Computed values

According to HSE06, near-interface V_O, monoclinic ZrO2(001) on amorphous SiO2 (3.5 Å into the amorphous SiO2 from interface 2, at a site bonded to 2 Si) (remark: one site in one model; a metastable level; this method missed its lab check) has a transition level above valence band of monoclinic ZrO2 (+1/0) of 1.13 eV, a transition level below conduction band of monoclinic ZrO2 (+1/0) of 4.08 eV, a transition level above valence band of amorphous SiO2 (+1/0) of 1.74 eV and a transition level below conduction band of amorphous SiO2 (+1/0) of 5.73 eV.